DFT results

1. palladium metaarsenate (PdAs<sub>2</sub>O<sub>6</sub>) in P-31m, No. 162, (11-20) surface plane, 7.3-Å-thick slab: r2SCAN ionization potential (IP) 6.8 eV
2. Ge<sub>3</sub>Si<sub>6</sub>C(11-20) slab in R3m, No. 160, 7.5-Å-thick slab: PBEsol computed bandgap energy 0.0 eV
3. silver ferrite (AgFeO<sub>2</sub>), film with its surfaces parallel to the (001) planes, approximately 10 Å thick, indexed in the unit cell of the ordered structure: optPBE-vdW average DOS within approximately ±0.2 eV of the Fermi level 0.373 states/eV per atom, electron spin polarization in an energy window around E<sub>F</sub> -84.55 %, largest local magnetic moment (spin contribution) 2.549 μ_B
4. GaNi<sub>4</sub>Pt<sub>4</sub> in I4/mmm, No. 139: PBEsol magnetic moment 0.2 μ_B/atom
5. chalcopyrite AgGaSe2 in I-42d, Nb substituting for Ga, 1 in 8: MACE-MPA-0 (machine-learned potential) substitution energy 0.7 eV
6. Ni4AuGa3 in P4/mmm, neutral Au vacancy, 32-atom cell, from the pure elements: PET-OMat-S (machine-learned potential) formation energy 1.2 eV
7. Cu<sub>3</sub>SrGe<sub>2</sub> in P6<sub>3</sub>/mmc, No. 194, neutral strontium self-interstitial (Sr<sub>i</sub>), 36-atom supercell, referenced to the pure elements: SOGGA (remark: doubtful: it includes the strain energy of another functional's geometry) formation energy 2.0 eV
8. SnSr<sub>3</sub>BaS<sub>5</sub> in Cm, No. 8: r2SCAN electron effective mass 0.27 mₑ
9. Nb4AlC2P in P-6m2: r2SCAN+SOC average DOS within approximately ±0.2 eV of the Fermi level 0.373 states/eV per atom
10. ScNaCs<sub>2</sub>H<sub>6</sub> in Fm-3m, No. 225: HSE06 a-axis lattice constant 9.018 angstrom
11. PdGa3, (100) film, about 8 Å thick: r2SCAN workfunction 4.1 eV
12. Mo<sub>3</sub>W<sub>5</sub>(10-10) slab in R32, No. 155, 8.2-Å-thick slab: HISS average DOS within approximately ±0.2 eV of the Fermi level 0.602 states/eV per atom
13. Cu<sub>2</sub>MgCa<sub>2</sub> in P-3m1, No. 164: r2SCAN a-axis lattice constant 4.361 angstrom, length of lattice vector c 8.027 angstrom
14. RhRuSr<sub>2</sub>O<sub>6</sub> in R-3, No. 148, substitutional sodium on the strontium site (NaSr), 1 of 6 replaced: MACE-MPA-0 (machine-learned potential) substitution energy 3.3 eV
15. Y<sub>3</sub>PSbAs in C2/m, No. 12: PBEsol average DOS within approximately ±0.4 eV of the Fermi level 0.167 states/eV per atom, ΔE<sub>mix</sub> vs. P-3m1 Y<sub>3</sub>PSb<sub>2</sub> and P-3m1 Y<sub>3</sub>PAs<sub>2</sub> 22.72 meV/atom
16. pyrite-type GeN2 in Pa-3, (110) surface, 9.9 Å film: r2SCAN workfunction 5.1 eV